Computed values

Calculations on a neutral O vacancy in NiTeO4 in P21/c with r²SCAN+U yield a ΔM_tot per vacancy of 0.00 Bohr magnetons.
With r²SCAN+U, we obtain for a neutral Mo vacancy in La4MgMo2O12 in C2/m (Mo-rich) a formation enthalpy of 4.91 eV.
With r²SCAN, we obtain for Mg2Co5B4 in Pbam an enthalpy of formation of -0.19 eV per atom.
Calculations on CaLa2CoO6 in R-3, rhombohedral with r²SCAN (remark: the magnetic order is undecided) yield a largest site-resolved magnetic moment of 0.87 Bohr magnetons, a saturation magnetic polarisation J_s of 0.09 T and an energy gain of the FM state over the most stable alternative spin configuration of 0.0 meV per magnetic atom.
With the study of a defect (r²SCAN, along one configuration coordinate), we obtain for a nickel-for-indium substitution (NiIn) in brownmillerite Sr2In2O5 a full width at half-maximum (FWHM) of the defect-related PL band at 300 K of 0.52 eV and a defect electron-phonon coupling strength (Huang-Rhys S) of 13.0.
With r²SCAN, we obtain for Rh3Al5 in Cmmm a shear elastic modulus of 75 GPa and a Young's modulus E of 197 GPa.
With r²SCAN+rVV10, we obtain for a (211)-oriented pyrochlore Lu2Sn2O7 surface (remark: may be polar) an E_surf of 2.14 J m-2.
Calculations on a zinc-for-silver substitution (ZnAg) in Ag2HgGeSeS3 in Cm, monoclinic with a hydrogen-like model (on r²SCAN's band mass) (remark: a hydrogen-like estimate) yield a donor ionization energy of 0.01 eV and a deepest defect level measured from the nearest band edge of 0.01 eV.
Calculations on Ca16CrMo15O48 in P-1, triclinic with r²SCAN+U yield a shear elastic modulus of 84 GPa and a Young's modulus E of 219 GPa.
Calculations on βII-Li2MnSiO4 with r²SCAN+U yield a shear elastic modulus of 47 GPa and a Young's modulus E of 120 GPa.
With optB86b-vdW, we obtain for As2TeSe2 in P2_1/m, monoclinic an enthalpy of formation of -0.05 eV per atom.
Calculations on W15Ru48Al in Fmm2, orthorhombic with r²SCAN yield an enthalpy of formation of -0.06 eV per atom.